DFT results

With RPBE//rev-vdW-DF2, we obtain for HN(CH₃)₂* dissociation to N(CH₃)₂* + H* at the (111) surface of molybdenum (remark: not checked against measurements) a ΔE of reaction with adsorbates at infinite separation of -0.26 eV.
With RPBE//r2SCAN+rVV10, we obtain for the reaction BH3(g) → BH2* + H* (dissociative adsorption) at facing atoms of two dimer rows (bare Si and bare Si) on clean Si(001)-2×1 (2.36 nm² cell) (remark: not checked against measurements; the path was followed in a higher electronic state) a ΔE_rxn from the separated reactants to the product of -1.83 eV.
With RPBE//rev-vdW-DF2, we obtain for splitting of chemisorbed CH₃CH₂CH₂CH₂ into adsorbed CH₃CH₂CH₂CH and a hydrogen adatom on Si-terminated NbSi₂(101̄2) (remark: not checked against measurements) a ΔE of reaction with adsorbates at infinite separation of 0.37 eV.
With RPBE//r2SCAN+rVV10, we obtain for the reaction Mo(NtBu)2(NMe2)2 → Mo(NtBu)(NMe2)2* + NtBu* (Mo(NtBu)2(NMe2)2 = bis(tert-butylimido)bis(dimethylamido)molybdenum) on bare W(110) (1.48 nm² cell) (remark: not checked against measurements; other bonds change too) a reaction energy from the separated reactants to the adsorbed products of -2.14 eV.